ordered ZnSn0.5Ge0.5N2 in Pc, neutral zinc-site vacancy (V_Zn) (site 2 of 2), 32-atom supercell, referenced to the pure elements by PBE -> defect formation energy 4.8 eV
δ-MoN in P63mc, neutral N vacancy (site 2 of 2), 32-atom cell, N-rich by MACE-MPA-0 (machine-learned potential) (remark: doubtful) -> defect formation energy 1.3 eV